Computed values

Calculations on a carbon substitutional on oxygen (C_O) in monoclinic hafnia in P21/c (charge +3, spin 1/2, on the O site with 3 Hf at a mean 2.08 Å, about C1 symmetry, nucleus: Hf with 7 O at 2.07 to 2.20 Å, 2.91 Å from the atom with the most spin) with HSE06 hybrid DFT (remark: the isotropic part lacks core polarization) yield a ¹⁷⁷Hf A-tensor eigenvalue of smallest magnitude of 12.9 MHz, a ¹⁷⁷Hf principal hyperfine coupling constant (middle by magnitude) of 13.0 MHz and a ¹⁷⁷Hf principal hyperfine coupling constant (largest in magnitude) of 18.1 MHz.